Computed values

crystal; symmetry; case; method; result
InSiSe3; P-31m; electrons; r2SCAN+SOC; "absolute Seebeck coefficient S(T = 600 K) at doping level N = 1e+18 cm⁻³ -358 μV/K; absolute Seebeck coefficient S(T = 600 K) at doping level N = 1e+19 cm⁻³ -181 μV/K; absolute Seebeck coefficient S(T = 600 K) at doping level N = 1e+20 cm⁻³ -115 μV/K"
Ag3SI; R3; -; r2SCAN; "axial strain εa (%) at a volume strain of 1% 0.27; percent change in lattice parameter c per 1% change in volume 0.47"